Relaxed structures from a DFT study of these cases:
- P on Si's site with added H near the interface of nitrided SiO2 on 4H-SiC(11-20)
- P on Si's site near the interface of nitrided SiO2 on 4H-SiC(11-20)

They can include metastable forms and reference structures, such as a clean host or a free molecule. Learned potentials proposed many of the starting structures, and made any amorphous part.

A periodic cell (C68H4N12O60PSi106, net moment 1 μB), relaxed in HSE06:
251
Lattice="10.6618 0 0 0 10.0772 0 0.2082 1.0451 27.3764" pbc="T T T"
Si 2.634 0.165 0.624
C 2.723 2.126 0.587
Si 8.014 0.399 0.749
Si 0.95 2.877 0.664
Si 9.953 5.383 0.702
Si 6.2 7.811 0.737
C 6.303 9.685 0.725
Si 6.263 2.847 0.81
Si 4.592 5.279 0.806
Si 0.94 7.838 0.794
N 7.847 2.146 0.936
N 0.875 4.638 0.875
N 6.212 4.598 0.923
N 4.631 7.029 0.932
N 10.017 7.13 0.923
N 1.007 9.6 0.875
C 8.935 4.662 2.14
C 3.62 9.652 2.145
Si 0.076 0.232 2.192
Si 5.376 0.257 2.221
C 0.039 2.122 2.152
Si 3.581 2.738 2.223
Si 8.91 2.771 2.196
C 3.582 4.635 2.241
Si 1.819 5.268 2.223
Si 7.165 5.278 2.219
C 1.88 7.147 2.237
C 7.21 7.165 2.172
Si 3.65 7.746 2.228
Si 8.984 7.793 2.201
C 8.965 9.695 2.172
C 5.344 2.139 2.267
Si 2.72 0.211 3.726
Si 8.07 0.242 3.749
C 2.691 2.111 3.743
Si 0.917 2.746 3.738
Si 9.823 5.278 3.739
C 6.289 9.684 3.743
C 8.062 2.144 3.766
Si 6.271 2.76 3.78
C 0.935 4.639 3.763
C 6.285 4.654 3.776
Si 4.496 5.269 3.778
C 4.522 7.168 3.782
C 9.835 7.178 3.765
Si 0.96 7.789 3.769
Si 6.302 7.793 3.751
C 0.94 9.681 3.755
Si 0.061 0.233 5.294
Si 5.395 0.231 5.282
C 0.048 2.127 5.287
C 5.379 2.127 5.301
Si 3.599 2.744 5.286
Si 8.938 2.755 5.3
C 3.605 4.634 5.302
C 8.94 4.645 5.283
Si 1.829 5.269 5.295
Si 7.167 5.279 5.302
C 1.846 7.165 5.299
C 7.18 7.171 5.291
Si 3.623 7.793 5.301
Si 8.952 7.796 5.297
C 3.616 9.681 5.274
C 8.947 9.684 5.287
C 2.714 2.127 6.828
C 8.046 2.132 6.836
Si 0.94 2.75 6.823
Si 6.27 2.755 6.83
C 0.943 4.639 6.83
C 6.276 4.645 6.835
Si 4.499 5.273 6.831
Si 9.834 5.276 6.82
C 4.508 7.167 6.835
C 9.839 7.168 6.828
Si 0.951 7.795 6.829
Si 6.281 7.797 6.826
C 0.95 9.681 6.831
C 6.28 9.682 6.818
Si 2.721 10.311 6.82
Si 8.053 10.315 6.826
Si 5.392 10.313 8.344
C 5.378 2.132 8.359
C 10.713 2.125 8.362
Si 3.603 2.753 8.364
Si 8.939 2.751 8.366
C 3.608 4.64 8.363
C 8.943 4.64 8.36
Si 1.834 5.276 8.357
Si 7.171 5.279 8.359
C 1.844 7.168 8.355
C 7.18 7.169 8.363
Si 3.618 7.797 8.359
Si 8.954 7.796 8.354
C 3.612 9.686 8.361
C 8.95 9.682 8.359
Si 0.064 10.305 8.37
C 2.712 2.135 9.914
C 8.044 2.132 9.909
Si 0.934 2.748 9.898
Si 6.268 2.751 9.887
C 0.943 4.639 9.895
C 6.277 4.648 9.899
Si 4.501 5.277 9.885
Si 9.83 5.27 9.891
C 4.514 7.168 9.892
C 9.839 7.162 9.889
Si 0.959 7.798 9.884
Si 6.268 7.817 9.875
C 0.954 9.681 9.92
C 6.289 9.688 9.868
Si 2.72 10.318 9.902
Si 8.057 10.319 9.887
C 5.383 2.125 11.42
C 10.705 2.124 11.436
Si 8.923 2.737 11.449
C 8.928 4.638 11.44
C 3.628 4.656 11.429
Si 1.842 5.269 11.415
Si 7.156 5.269 11.428
C 1.875 7.176 11.402
C 7.167 7.198 11.437
Si 3.664 7.812 11.419
Si 8.998 7.806 11.416
C 3.616 9.697 11.445
C 8.954 9.689 11.428
Si 5.406 10.286 11.387
Si 3.596 2.755 11.45
Si 10.74 10.298 11.467
Si 9.854 5.281 12.94
C 9.91 7.167 12.945
Si 1.02 7.795 12.945
P 6.322 7.805 12.908
C 6.317 9.625 12.943
C 2.67 2.143 13.036
C 8.015 2.111 13.026
Si 0.893 2.717 12.996
Si 6.253 2.75 12.957
C 0.939 4.622 12.962
C 6.27 4.646 13
Si 4.494 5.274 12.977
C 4.632 7.185 13.003
Si 2.711 10.338 12.981
Si 8.094 10.291 12.984
C 0.965 9.677 13.079
N 5.235 2.116 14.237
N 2.074 7.097 14.188
N 7.301 7.167 14.167
N 10.573 2.005 14.31
N 3.507 4.622 14.294
N 9.024 9.581 14.328
Si 1.896 5.373 14.382
Si 7.238 5.379 14.425
Si 8.95 7.833 14.388
Si 5.358 10.436 14.366
Si 8.989 2.76 14.516
Si 3.653 2.864 14.453
C 8.992 4.673 14.522
Si 3.624 7.827 14.47
C 3.664 9.684 14.459
Si 10.614 10.331 14.556
H 3.159 10.037 15.367
O 6.355 10.091 15.576
O 0.91 5.203 15.692
O 9.575 7.111 15.721
H 8.411 2.277 15.788
O 6.464 5.011 15.787
Si 9.968 5.513 15.891
O 4.205 7.334 15.9
O 3.169 2.53 15.988
O 0.443 9.912 16.082
O 4.164 4.692 17.106
Si 5.74 5.075 17.212
Si 6.39 10.019 17.161
Si 3.35 3.331 17.402
O 9.553 5.082 17.392
Si 4.632 7.609 17.432
O 5.126 9.133 17.621
O 7.758 9.338 17.606
O 6.41 1.424 17.744
Si 0.533 9.986 17.717
O 5.828 6.578 17.78
O 0.412 1.456 18.127
O 1.917 3.58 18.072
O 6.425 4.007 18.201
O 1.945 9.436 18.279
O 3.41 7.345 18.448
O 4.239 2.525 18.496
O 10.07 9.171 18.561
Si 5.846 2.582 18.688
Si 0.953 2.679 19.012
Si 9.877 5.04 18.973
Si 8.523 9.296 19.02
O 0.439 6.048 19.32
Si 2.738 8.506 19.346
O 10.321 3.552 19.413
O 7.898 8.037 19.808
O 8.62 5.509 19.886
O 8.264 10.603 19.947
O 3.945 9.295 20.067
O 6.328 2.355 20.193
O 1.799 2.195 20.294
O 1.787 7.9 20.506
Si 0.66 6.782 20.75
Si 8.435 6.868 20.769
Si 7.206 1.23 20.957
O 9.902 7.398 21.234
O 6.135 10.181 21.44
Si 4.558 9.79 21.472
O 3.732 1.046 21.814
Si 2.346 1.85 21.76
O 1.029 5.708 21.907
O 7.466 6.623 22.026
O 8.046 1.987 22.115
O 1.178 0.985 22.485
O 4.319 8.609 22.545
O 2.668 3.168 22.645
O 9.679 4.125 22.669
O 7.001 4.233 22.952
Si 8.319 3.289 23.05
Si 0.182 5.16 23.18
Si 6.843 5.812 23.297
O 5.309 6.327 23.554
Si 4.942 7.901 23.852
O 10.19 6.371 23.995
O 6.395 8.54 24.079
Si 1.021 10.856 24.082
Si 2.327 3.398 24.21
O 1.215 4.548 24.247
O 10.133 10.74 24.448
O 1.899 9.599 24.542
O 8.568 2.785 24.573
O 7.7 5.999 24.666
O 1.651 2.069 24.826
O 7.562 10.523 25.032
O 3.603 3.749 25.116
Si 9.104 6.667 25.133
O 3.997 8.238 25.133
O 8.888 8.264 25.068
Si 8.889 1.34 25.209
Si 7.433 8.937 25.222
Si 2.842 9.181 25.785
Si 4.045 3.991 26.648
O 9.541 6.131 26.595
O 6.909 8.404 26.644
O 3.386 10.493 26.631
O 9.16 1.331 26.793
H 0.42 3.615 26.802
O 1.886 8.374 26.809
O 5.594 3.471 26.857
O 4.117 5.616 26.873
H 5.972 11.075 27.211

A periodic cell (C68H5N12O60PSi106, charge +2), relaxed in r2SCAN:
252
Lattice="10.6618 0 0 0 10.0772 0 0.2082 1.0451 27.3764" pbc="T T T"
Si 2.63 0.175 0.589
C 2.721 2.135 0.558
Si 0.946 2.885 0.626
Si 8.012 0.404 0.718
Si 9.947 5.391 0.67
Si 6.192 7.821 0.703
C 6.299 9.694 0.699
Si 6.266 2.858 0.773
Si 4.584 5.291 0.768
Si 0.928 7.847 0.765
N 7.85 2.154 0.908
N 0.871 4.647 0.851
N 6.208 4.61 0.897
N 4.62 7.042 0.908
N 10.004 7.14 0.901
N 1.001 9.61 0.852
C 0.038 2.133 2.131
C 8.93 4.672 2.122
C 3.614 9.664 2.127
Si 0.07 0.245 2.162
Si 5.371 0.269 2.191
C 5.344 2.151 2.243
Si 3.579 2.749 2.191
Si 8.91 2.782 2.166
C 3.578 4.646 2.217
Si 1.815 5.278 2.193
Si 7.161 5.29 2.189
C 1.868 7.159 2.22
C 7.199 7.177 2.154
Si 3.639 7.758 2.2
Si 8.973 7.804 2.173
C 8.957 9.705 2.157
Si 2.715 0.223 3.7
Si 8.065 0.253 3.724
C 2.691 2.122 3.726
C 8.06 2.155 3.75
Si 0.916 2.757 3.711
C 0.93 4.649 3.747
Si 9.818 5.287 3.715
Si 0.952 7.798 3.745
Si 6.292 7.803 3.724
C 0.934 9.691 3.741
C 6.282 9.695 3.729
Si 6.268 2.772 3.753
C 6.28 4.665 3.759
Si 4.49 5.279 3.751
C 4.512 7.179 3.767
C 9.825 7.188 3.751
Si 0.056 0.244 5.272
Si 5.39 0.243 5.26
C 0.047 2.137 5.276
C 5.378 2.138 5.29
Si 3.597 2.755 5.263
Si 8.937 2.766 5.277
C 3.6 4.645 5.29
C 8.935 4.655 5.274
Si 1.823 5.277 5.273
Si 7.161 5.287 5.279
C 1.836 7.174 5.291
C 7.17 7.181 5.282
Si 3.614 7.801 5.279
Si 8.944 7.805 5.276
C 3.61 9.69 5.266
C 8.941 9.692 5.28
C 2.714 2.137 6.823
C 8.045 2.14 6.831
Si 0.938 2.761 6.804
Si 6.268 2.765 6.811
C 0.938 4.649 6.825
C 6.27 4.654 6.83
Si 4.492 5.28 6.813
Si 9.827 5.283 6.803
C 4.499 7.176 6.832
C 9.831 7.177 6.827
Si 0.945 7.801 6.81
Si 6.274 7.803 6.804
C 0.943 9.689 6.831
C 6.274 9.69 6.816
Si 2.718 10.322 6.801
Si 8.051 10.324 6.806
Si 1.826 5.28 8.347
Si 7.163 5.28 8.348
Si 3.605 7.803 8.348
Si 8.944 7.8 8.344
Si 5.381 10.326 8.332
C 5.378 2.141 8.36
C 10.712 2.136 8.362
Si 3.601 2.763 8.352
Si 8.937 2.761 8.352
C 8.936 4.649 8.361
C 3.602 4.651 8.364
C 1.831 7.176 8.36
C 7.17 7.175 8.363
C 3.606 9.692 8.364
C 8.943 9.688 8.366
Si 10.719 10.322 8.359
C 2.711 2.139 9.919
C 8.043 2.136 9.913
Si 0.932 2.759 9.89
Si 6.264 2.76 9.88
C 0.936 4.647 9.901
C 6.27 4.654 9.904
Si 4.493 5.28 9.883
Si 9.823 5.272 9.886
C 4.506 7.179 9.903
C 9.829 7.17 9.9
Si 0.956 7.798 9.884
Si 6.267 7.81 9.86
C 0.944 9.687 9.931
C 6.276 9.689 9.884
Si 2.718 10.323 9.895
Si 8.054 10.324 9.881
C 5.383 2.134 11.43
C 10.704 2.136 11.447
Si 8.922 2.749 11.445
C 3.621 4.662 11.439
Si 1.833 5.267 11.421
Si 7.142 5.261 11.434
C 1.856 7.177 11.423
Si 3.631 7.808 11.422
Si 8.977 7.8 11.419
Si 5.377 10.316 11.385
Si 3.589 2.764 11.453
C 8.919 4.648 11.452
C 7.148 7.199 11.456
C 3.603 9.695 11.464
C 8.953 9.684 11.457
Si 10.731 10.322 11.468
P 6.321 7.784 12.943
Si 8.044 10.317 12.934
C 2.671 2.145 13.05
C 8.01 2.112 13.04
Si 0.901 2.734 13
Si 6.239 2.755 12.976
C 0.935 4.632 12.981
C 6.26 4.642 13.015
Si 4.483 5.269 12.993
Si 9.847 5.268 12.957
C 4.62 7.187 13.018
C 9.897 7.176 12.96
Si 1.022 7.787 12.976
C 6.292 9.618 12.953
Si 2.717 10.342 13.013
C 0.947 9.676 13.096
N 2.058 7.101 14.224
N 7.275 7.153 14.211
N 10.582 2.016 14.328
N 5.233 2.116 14.261
N 3.502 4.625 14.315
Si 1.89 5.367 14.418
Si 8.938 7.731 14.411
N 8.976 9.583 14.42
Si 5.351 10.441 14.401
Si 8.989 2.761 14.536
Si 3.646 2.868 14.488
C 8.982 4.664 14.545
Si 7.209 5.335 14.464
Si 3.618 7.823 14.506
C 3.66 9.683 14.498
Si 10.703 10.373 14.592
H 8.427 9.857 15.248
H 3.16 10.033 15.412
O 6.411 10.094 15.572
O 0.904 5.181 15.721
H 8.418 2.233 15.797
O 6.444 4.963 15.817
O 9.567 7.082 15.757
Si 9.962 5.469 15.947
O 4.223 7.305 15.906
O 3.15 2.523 16.008
O 0.431 9.899 16.1
O 4.147 4.686 17.127
Si 6.393 10.024 17.185
Si 5.727 5.052 17.259
Si 3.326 3.326 17.44
O 9.52 5.022 17.419
Si 4.636 7.591 17.451
O 5.131 9.124 17.595
O 7.798 9.367 17.567
O 6.383 1.434 17.736
O 5.843 6.569 17.786
Si 0.544 9.982 17.762
O 0.382 1.458 18.117
O 1.881 3.581 18.076
O 6.409 3.993 18.248
O 1.974 9.449 18.269
O 3.403 7.336 18.445
O 4.214 2.511 18.524
O 10.081 9.135 18.564
Si 5.823 2.565 18.732
Si 0.938 2.666 19.034
Si 9.855 5.015 19.017
Si 8.529 9.275 19.023
O 0.41 6.049 19.304
Si 2.747 8.507 19.358
O 10.308 3.531 19.458
O 7.868 8.006 19.758
O 8.588 5.486 19.907
O 8.262 10.584 19.935
O 3.969 9.285 20.057
O 6.313 2.31 20.221
O 1.818 2.143 20.268
O 1.765 7.915 20.49
Si 0.638 6.791 20.741
Si 8.405 6.864 20.772
Si 7.212 1.193 20.983
O 9.875 7.417 21.208
Si 4.567 9.764 21.486
O 6.154 10.129 21.455
O 3.752 1.032 21.814
Si 2.354 1.823 21.753
O 1.017 5.71 21.882
O 7.437 6.634 22.027
O 8.063 1.957 22.122
O 1.18 0.958 22.464
O 4.296 8.574 22.538
O 2.651 3.161 22.616
O 9.686 4.107 22.637
O 7.005 4.218 22.924
Si 8.328 3.278 23.042
Si 0.178 5.151 23.161
Si 6.828 5.79 23.294
O 5.293 6.297 23.559
Si 4.935 7.874 23.848
O 10.172 6.366 23.96
O 6.387 8.529 24.053
Si 1.018 10.839 24.065
Si 2.318 3.39 24.186
O 1.214 4.551 24.234
O 10.129 10.719 24.426
O 1.907 9.585 24.521
O 8.582 2.791 24.571
O 7.687 5.98 24.662
O 1.643 2.06 24.808
O 8.883 8.26 25.042
O 7.555 10.525 25.015
O 3.606 3.74 25.08
Si 9.093 6.661 25.107
O 4.005 8.218 25.14
Si 8.892 1.332 25.189
Si 7.428 8.935 25.192
Si 2.847 9.171 25.766
Si 4.044 3.995 26.608
O 9.534 6.125 26.573
O 6.906 8.398 26.621
O 3.39 10.49 26.614
O 9.172 1.316 26.778
O 5.595 3.475 26.827
H 0.404 3.617 26.774
O 4.109 5.623 26.84
O 1.885 8.368 26.796
H 5.968 11.085 27.184

A periodic cell (C68H5N12O60PSi106, charge +1, net moment 1 μB), relaxed in r2SCAN:
252
Lattice="10.6618 0 0 0 10.0772 0 0.2082 1.0451 27.3764" pbc="T T T"
Si 2.631 0.174 0.595
C 2.721 2.134 0.559
Si 0.946 2.884 0.631
Si 8.013 0.403 0.723
Si 9.947 5.389 0.677
Si 6.193 7.819 0.709
C 6.299 9.692 0.699
Si 6.266 2.856 0.778
Si 4.585 5.289 0.774
Si 0.93 7.845 0.769
N 1.001 9.608 0.85
N 7.851 2.153 0.907
N 0.872 4.646 0.851
N 6.209 4.609 0.896
N 4.62 7.041 0.907
N 10.005 7.139 0.9
C 0.038 2.131 2.131
C 8.931 4.67 2.122
C 3.615 9.662 2.127
Si 0.071 0.242 2.167
Si 5.372 0.266 2.195
C 5.345 2.15 2.243
Si 3.58 2.748 2.197
Si 8.909 2.78 2.171
C 3.579 4.645 2.218
Si 1.816 5.276 2.198
Si 7.161 5.288 2.194
C 1.869 7.157 2.22
C 7.2 7.175 2.154
Si 3.641 7.756 2.205
Si 8.974 7.803 2.178
C 8.958 9.703 2.156
Si 2.716 0.221 3.706
Si 8.065 0.251 3.73
C 2.691 2.121 3.726
C 8.06 2.154 3.748
Si 0.915 2.755 3.717
C 0.931 4.648 3.747
Si 9.818 5.286 3.721
Si 6.294 7.802 3.731
C 0.935 9.69 3.739
C 6.282 9.693 3.727
Si 6.268 2.77 3.758
C 6.281 4.664 3.759
Si 4.49 5.277 3.757
C 4.513 7.178 3.767
C 9.825 7.187 3.751
Si 0.952 7.797 3.751
Si 0.056 0.241 5.277
Si 5.391 0.242 5.266
C 0.047 2.136 5.275
C 5.378 2.137 5.288
Si 3.597 2.753 5.269
Si 8.936 2.764 5.282
C 3.6 4.643 5.29
C 8.935 4.653 5.273
Si 1.823 5.276 5.279
Si 7.161 5.286 5.286
C 1.837 7.173 5.29
C 7.17 7.18 5.282
Si 3.615 7.8 5.285
Si 8.945 7.804 5.282
C 3.611 9.689 5.264
C 8.941 9.692 5.277
C 2.713 2.136 6.82
C 8.045 2.139 6.827
Si 0.938 2.759 6.81
Si 6.268 2.762 6.817
C 0.938 4.648 6.824
C 6.27 4.652 6.829
Si 4.492 5.279 6.819
Si 9.827 5.284 6.809
C 4.499 7.175 6.831
C 9.83 7.177 6.825
Si 0.944 7.801 6.816
Si 6.275 7.803 6.814
C 0.942 9.688 6.827
C 6.276 9.69 6.811
Si 2.716 10.319 6.808
Si 8.053 10.322 6.813
Si 8.943 7.804 8.35
Si 5.383 10.316 8.336
C 5.378 2.136 8.357
C 10.712 2.136 8.359
Si 3.602 2.76 8.356
Si 8.936 2.759 8.355
C 3.602 4.649 8.362
C 8.936 4.646 8.357
Si 1.826 5.281 8.351
Si 7.164 5.28 8.353
C 1.831 7.176 8.359
C 7.171 7.171 8.363
Si 3.607 7.804 8.354
C 3.605 9.692 8.358
C 8.94 9.691 8.364
Si 10.717 10.32 8.363
C 2.71 2.139 9.914
C 8.043 2.139 9.906
Si 0.931 2.754 9.894
Si 6.265 2.758 9.885
C 0.935 4.645 9.898
C 6.269 4.654 9.902
Si 4.492 5.28 9.887
Si 9.822 5.274 9.886
C 4.503 7.177 9.903
C 9.827 7.166 9.893
Si 0.948 7.804 9.889
Si 6.265 7.811 9.866
C 0.951 9.689 9.92
C 6.275 9.679 9.869
Si 2.722 10.321 9.898
Si 8.042 10.327 9.906
C 5.377 2.138 11.425
C 10.703 2.127 11.443
Si 3.59 2.763 11.448
Si 8.918 2.75 11.443
C 8.92 4.649 11.449
C 3.616 4.66 11.435
Si 1.831 5.271 11.419
Si 7.141 5.267 11.437
C 1.853 7.179 11.418
Si 3.631 7.812 11.423
Si 8.989 7.804 11.422
C 8.968 9.672 11.434
Si 5.423 10.319 11.392
C 7.145 7.2 11.463
C 3.613 9.7 11.458
Si 10.732 10.301 11.466
Si 7.995 10.342 12.843
C 2.67 2.144 13.044
C 8.011 2.125 13.032
Si 0.898 2.728 12.996
Si 6.242 2.757 12.964
C 0.932 4.629 12.977
C 6.256 4.644 13.015
Si 4.479 5.27 12.986
Si 9.844 5.269 12.956
C 4.606 7.18 13.013
C 9.894 7.169 12.963
Si 1.01 7.792 12.964
P 6.306 7.788 12.96
C 6.281 9.598 12.963
Si 2.716 10.34 13.003
C 0.95 9.677 13.096
N 2.049 7.1 14.22
N 7.285 7.138 14.216
N 10.586 2.016 14.329
N 5.235 2.112 14.254
N 3.501 4.622 14.312
Si 1.888 5.367 14.408
Si 8.939 7.74 14.409
N 8.987 9.576 14.413
Si 5.35 10.432 14.391
Si 8.99 2.756 14.528
Si 3.648 2.863 14.474
C 8.984 4.659 14.548
Si 7.217 5.338 14.458
Si 3.61 7.821 14.493
C 3.656 9.681 14.493
Si 10.688 10.365 14.578
H 8.422 9.868 15.222
H 3.149 10.032 15.403
O 6.4 10.102 15.58
O 0.908 5.176 15.72
H 8.417 2.224 15.788
O 6.451 4.957 15.817
O 9.576 7.082 15.759
Si 9.965 5.471 15.934
O 4.209 7.307 15.905
O 3.156 2.521 16.003
O 0.436 9.908 16.101
O 4.148 4.687 17.129
Si 5.728 5.053 17.248
Si 6.385 10.023 17.183
Si 3.328 3.325 17.426
O 9.53 5.025 17.417
Si 4.631 7.59 17.442
O 5.127 9.122 17.606
O 7.787 9.362 17.576
Si 0.54 9.985 17.749
O 6.384 1.427 17.756
O 5.837 6.569 17.785
O 0.377 1.456 18.131
O 1.885 3.579 18.074
O 6.405 3.997 18.251
O 1.968 9.454 18.277
O 4.21 2.513 18.523
O 3.403 7.339 18.45
O 10.079 9.141 18.567
Si 5.819 2.569 18.73
Si 0.941 2.668 19.03
Si 9.863 5.02 19.007
Si 8.528 9.281 19.02
O 0.417 6.055 19.307
Si 2.745 8.511 19.354
O 10.318 3.54 19.464
O 7.874 8.015 19.771
O 8.598 5.491 19.906
O 8.262 10.589 19.938
O 3.963 9.292 20.061
O 6.306 2.319 20.226
O 1.82 2.151 20.272
O 1.771 7.917 20.497
Si 0.644 6.794 20.741
Si 8.413 6.866 20.771
Si 7.209 1.2 20.978
O 9.882 7.416 21.216
Si 4.566 9.769 21.485
O 6.152 10.136 21.457
O 3.751 1.036 21.823
Si 2.355 1.828 21.753
O 1.022 5.712 21.886
O 7.445 6.633 22.028
O 8.061 1.961 22.121
O 1.181 0.963 22.466
O 4.299 8.579 22.539
O 2.652 3.164 22.62
O 9.686 4.111 22.639
O 7.005 4.22 22.928
Si 8.329 3.28 23.042
Si 0.18 5.154 23.162
Si 6.833 5.794 23.294
O 5.297 6.301 23.558
Si 4.936 7.878 23.849
O 10.174 6.368 23.963
O 6.39 8.53 24.055
Si 1.02 10.841 24.067
Si 2.319 3.393 24.191
O 1.213 4.552 24.236
O 10.13 10.721 24.427
O 1.909 9.587 24.521
O 8.584 2.791 24.57
O 7.689 5.983 24.663
O 1.644 2.062 24.811
O 8.885 8.262 25.043
O 7.557 10.526 25.01
O 3.606 3.743 25.084
Si 9.096 6.662 25.112
O 4.005 8.22 25.138
Si 8.893 1.333 25.191
Si 7.429 8.937 25.196
Si 2.847 9.172 25.77
Si 4.044 3.995 26.615
O 9.537 6.125 26.575
O 6.906 8.4 26.622
O 3.39 10.492 26.612
O 9.17 1.315 26.778
O 5.596 3.476 26.827
H 0.408 3.618 26.775
O 4.111 5.623 26.842
O 1.883 8.369 26.794
H 5.968 11.084 27.185
